{"compound": "pyrochlore Ta2Pb2O7", "method": "hybrid DFT (HSE06)", "computed minimum vertical gap between the valence and conduction bands [eV]": 2.65, "computed Eg (with SOC) [eV]": 2.54}
{"compound": "GaFe3Si2", "space_group": "P-3m1", "system": "(10-12) surface plane, ISPIN = 1", "method": "DFT (r2SCAN)", "work function [eV]": 4.85}
{"compound": "InCd2CuS4", "space_group": "I-4", "method": "DFT (r2SCAN)", "cell volume per atom [Å³/atom]": 23.2}
{"compound": "Hf2YB6", "space_group": "P6/mmm", "system": "(11-26) surface plane", "method": "DFT (PBEsol)", "work function [eV]": 3.64}